reaction Ir(MeCp)(cod)* → Ir(cyclo[C(CH2)CHCHCHCH])(cod)* + H* on Ir(211) precovered with 7.7 O per nm², 1.82 nm² cell, cod: 1,5-cyclooctadiene by rev-vdW-DF2 (remark: this method missed its lab check on clean surfaces' barriers) -> transition-state level on the energy profile, with the gas-phase reactant as zero -1.29 eV
reaction Zn(C2H5)2* → Zn(C2H5)* + C2H5* on Ru(0001) precovered with 3.1 Me-amd per nm², 1.59 nm² cell, Me-amd: N,N'-dimethylacetamidinate by optB88-vdW//rev-vdW-DF2 (remark: the same calculation in rev-vdW-DF2 missed its lab check on clean surfaces' barriers; any barrier to entering the layer is left out) -> transition-state level on the energy profile, with the gas-phase reactant as zero -0.73 eV
decomposition of surface-bound CH$_{3}$CH$_{2}$I to surface-bound CH$_{3}$CHI and H on Mo(110) with 4.5 coadsorbed N(CH$_{3}$)$_{2}$ per nm², supercell area of 1.12 nm² by rev-vdW-DF2 (remark: this method missed its lab check on clean surfaces' barriers; the layer rearranges into a higher form than its reference, and a lower one may exist; a reactant or product has no intact minimum; further bonds break past the saddle) -> transition-state level on the energy profile, with the gas-phase reactant as zero 1.28 eV
the reaction H2O* → OH* + H* on Rh(211) precovered with 1.7 (MeCp) per nm², 1.78 nm² cell by rev-vdW-DF2 (remark: this method missed its lab check on clean surfaces' barriers; the layer has a lower arrangement that the search missed; counts from the reactant's rearranged layer; any barrier to entering the layer is left out) -> transition-state level on the energy profile, with the gas-phase reactant as zero 0.08 eV